Crystal; Case; Functional; Distance from the Co atom to its nearest neighbour, Te (charge +2) [Å]; Distance from the Co atom to its nearest neighbour, Te (charge +1) [Å]
rhombohedral dibismuth tritelluride; point defect Co_i; r2SCAN+rVV10; 2.54; 2.80